{"compound": "In2 Te1 (100)", "space_group": "C2/m", "system": "d_slab = 12.5 Å", "method": "LDA", "E_vac − EF [eV]": 4.16}
{"compound": "ordered In₀.₅Al₀.₅N", "space_group": "Pm", "method": "DD-RSH-CAM", "calculated largest eigenvalue gap in the neighborhood of the Fermi level [eV]": 2.467, "calculated highest occupied to lowest unoccupied eigenvalue gap [eV]": 2.467, "measured": "In0.5Al0.5N (alloy, wurtzite, P63mc): optical gap 2.56 eV (film, sputtered on sapphire, degenerate n-type 10^20-10^21 cm-3, Burstein-Moss shifted)"}
{"compound": "Hf1 S2 Se1 Te3 Zr2", "space_group": "Cm", "method": "optB88-vdW", "D(E) averaged from about 0.4 eV below to about 0.4 eV above EF [states/eV per atom]": 0.232}
{"compound": "Nb4 O15 Sr5", "space_group": "P3̄m1", "method": "r²SCAN", "CBM effective mass [m_e]": 0.86}